Simulation summary

Crystal; Space group; System; Functional; Result
zircon-type LuVO4; I41/amd; Pd substituting for V, 1 in 6; PBEsol; ΔE_sub 10.57 eV
Pd8GaGe2; Immm, no. 71; -; MS1; density of states N(E) averaged over approximately EF ± 0.4 eV 0.375 states/eV per atom